Computed values

crystal & case & theory & remark & adsorption Gibbs free energy ΔG$_{ads}$(T, p) at T = 200 °C and p = 10 Pa, harmonic approximation [eV] & adsorption Gibbs free energy ΔG$_{ads}$(T, p) at T = 300 °C and p = 10 Pa, harmonic approximation [eV] & adsorption Gibbs free energy ΔG$_{ads}$(T, p) at T = 400 °C and p = 10 Pa, harmonic approximation [eV] \\
\hline
PF$_{3}$* on tetragonal MoSi$_{2}$(110) (Mo/Si termination) & - & rev-vdW-DF2 & this method missed its lab check on binding energies & -0.49 & -0.24 & 0.01 \\
Al(Me-amd)Cl2 adsorbed on Al-terminated Ni2Al3(10-11) & Me-amd: N,N'-dimethylacetamidinate & optB88-vdW//rev-vdW-DF2 & the same calculation in rev-vdW-DF2 missed its lab check on binding energies & -1.13 & -0.77 & -0.42 \\
Al(CH$_{2}$CHCH$_{2}$)(CH$_{3}$)$_{2}$ on Al-terminated NiAl(100) & - & RPBE//rev-vdW-DF2 & the same calculation in rev-vdW-DF2 missed its lab check on binding energies & 0.08 & 0.39 & 0.70 \\
iridium acetylacetonate complex Ir(acac)3 adsorbed on Ir(100) & acac: acetylacetonate & rev-vdW-DF2 & this method missed its lab check on binding energies & -1.35 & -0.97 & -0.60 \\
surface-bound cyclo-CH(SiH$_{3}$)CHCHCHCH on Si-terminated, (210)-oriented HfSi (unit cell with b < c < a) & - & rev-vdW-DF2 & this method missed its lab check on binding energies & -0.53 & -0.24 & 0.05 \\
CH3CHO adsorbed on Al/Cu-terminated η2-CuAl(001) (axes b < c < a) & - & optB88-vdW//rev-vdW-DF2 & the same calculation in rev-vdW-DF2 missed its lab check on binding energies & -0.76 & -0.49 & -0.22 \\
Al(acac)(CH$_{3}$CH(CH$_{2}$)CH$_{3}$)2 on the mixed Al/Ru termination of RuAl(110) & acac: acetylacetonate & optB88-vdW//rev-vdW-DF2 & the same calculation in rev-vdW-DF2 missed its lab check on binding energies & -0.80 & -0.43 & -0.06 \\
adsorbed SiI$_{3}$CH$_{3}$ on Si–Ti-terminated C54-TiSi$_{2}$(131) (lattice constants ordered a < b < c) & - & r²SCAN+rVV10//rev-vdW-DF2 & the same calculation in rev-vdW-DF2 missed its lab check on binding energies; an adsorbate has partly split; some starts fell apart, so it may be short-lived & -1.34 & -1.08 & -0.83 \\
AlCpCl2 adsorbed on Al/Cu-terminated θ-CuAl2(101) & - & rev-vdW-DF2 & this method missed its lab check on binding energies & -0.37 & -0.11 & 0.15 \\
Zr(CH3O)(MeCp)2(CH3) adsorbed on Al-terminated D023-ZrAl3(110) & - & rev-vdW-DF2 & this method missed its lab check on binding energies & 0.31 & 0.63 & 0.95 \\